Compound & Space group & Method & Result \\
\hline
Rb3AgCo2Cl8 & P-3m1 & r2SCAN+U+rVV10 & nearest-neighbour bond length d(Co–Cl) 2.22 Å; nearest-neighbour bond length d(Ag–Cl) 2.68 Å; nearest-neighbour bond length d(Rb–Cl) 3.11 Å \\
Ag4Au5Zn & P4/mmm & r²SCAN & ⟨q_Bader⟩(Ag) 0.21 e; ⟨q_Bader⟩(Au) -0.29 e; ⟨q_Bader⟩(Zn) 0.63 e \\
NbRhP & Pnma & r²SCAN & Nb 4d electron count per atom (filled states) 4.3; mean energy of the filled niobium 4d states measured from the Fermi level -3.20 eV; Rh 4d electron count per atom (filled states) 8.2; mean energy of the filled rhodium 4d states measured from the Fermi level -3.81 eV; P 3p electron count per atom (filled states) 3.5; mean energy of the filled phosphorus 3p states measured from the Fermi level -5.76 eV \\
Sr₂MgIn₃Al₄ & P4̄m2 & r²SCAN & product of resistivity and electron mean free path along the least favourable axis 116 ×10⁻¹⁶ Ω m² \\
Nb₂Se₃ & P3m1 & r2SCAN+rVV10 & magnetic moment 0.03 μB per atom \\
MoPdPt₆ & P4/mmm & r²SCAN & average Bader volume per Mo atom 11.9 Å³; average Bader volume per Pd atom 14.0 Å³; average Bader volume per Pt atom 15.9 Å³ \\
CuWO3F2 & P21/m & r²SCAN & bandgap pressure coefficient αP -41.6 meV/GPa; calculated V(dE_g/dV) 3.09 eV; calculated direct-gap volume deformation potential aV 3.11 eV; logarithmic derivative of the magnetic moment with respect to volume 0.08; hydrostatic bulk modulus 74.3 GPa \\
Sr10Mg5WMo4O30 & P-1 & r²SCAN & ΔEf -2.92 eV atom⁻¹ \\
alpha-PbBiVO₅ & - & r2SCAN with spin–orbit coupling & valence-band spin splitting 0.00 meV; k-linear spin-splitting coefficient of the valence band 0.00 eV Å; conduction-band spin splitting 0.00 meV; linear spin-splitting coefficient of the conduction band 0.00 eV Å \\
Sc3Zn2Al4 & C2/m & r²SCAN & Sc 3d PDOS at EF (states/eV/Sc atom) 0.90; Zn 3d PDOS at EF (states/eV/Zn atom) 0.016; Al 3p PDOS at EF (states/eV/Al atom) 0.23 \\
TiCo₄Sn & F4̄3m & r²SCAN & magnetic moment 1.00 μB per atom \\
Y₂FeRh₂Ir₂B₄ & Fmmm & r²SCAN & absorptive part of the interband relative permittivity at 3 eV 12; absorptive part of the interband relative permittivity at 5 eV 8.8 \\